rock-salt KF was studied in r2SCAN+D3, where its TO phonon at Γ equals 203 cm⁻¹. In the lab, it shows a zone-centre TO phonon of 191 cm⁻¹ (table mostly at 300 K).